RPBE//rev-vdW-DF2 gives O–H bond scission in adsorbed OH on Mo(110) with an O precoverage of 10.7 × 10^14 cm⁻² (slab area 1.12 × 10⁻¹⁴ cm² per cell) (remark: the layer rearranges into a lower form than its reference; the layer has a lower arrangement that the search missed) a reverse activation barrier from the separately adsorbed products of 1.70 eV.